Calculated properties

crystal & case & method & remark & result \\
\hline
H2 adsorbed on Al-terminated Ni2Al3(10-11) & - & r2SCAN+rVV10//rev-vdW-DF2 & the same calculation in rev-vdW-DF2 missed its lab check & binding energy to the surface (negative if bound) -0.05 eV \\
RhCl3* on Al/Rh-terminated RhAl(110) precovered with 4.9 C2H5/nm² & 1.01 nm² surface supercell & RPBE//rev-vdW-DF2 & the same calculation in rev-vdW-DF2 missed its lab check on clean surfaces & binding energy to the surface (negative if bound) -0.99 eV \\
CH3OH on Cp-precovered Mo(321) (2.4 Cp/nm²) & 1.67 nm² surface supercell & rev-vdW-DF2 & this method missed its lab check on clean surfaces; the layer has a lower arrangement that the search missed & binding energy to the surface (negative if bound) -0.63 eV \\
OH adsorbed on chlorinated α-Al2O3(0001), with 5.1 terminal Cl and 5.1 bridging OH per nm² & molecular adsorption, coverage 0.73 nm⁻² & rev-vdW-DF2//r2SCAN+rVV10 & not checked against measurements & ΔE_ads (negative means binding) -1.58 eV \\